First-principles data

formula, space group, method, result
CaCuGa, Pnma, r2SCAN+rVV10, formation energy -0.4 eV/atom
La2SnBr2, R-3m, rev-vdW-DF2, density 5.22 g/cm³; energy above competing phases 38 meV/atom